| compound | symmetry | theory | elastic stiffness coefficient c44 [GPa] | Poisson's ratio (Hill) | polycrystalline longitudinal elastic wave velocity vl [km/s] | shear sound speed (polycrystalline) [km/s] | θD from the mean sound velocity [K] |
|---|---|---|---|---|---|---|---|
| MgHgTe2 | P3m1, #156 | LDA+SOC | 10.64 | 0.361 | 3.132 | 1.459 | 153.0 |
| CdAlBiSe | R3m | PBEsol | 16.18 | 0.319 | 3.469 | 1.788 | 191.9 |